HSE06@PBE run on ordered In0.5Al0.5Sb(110) surface (space group #122), 9.0 Å film finished: electron affinity = 3.70 eV
DFT (LDA) run on InNbP2Br2 (space group #6), two-dimensional structure, 2 layers (remark: doubtful) finished: electron affinity = 5.84 eV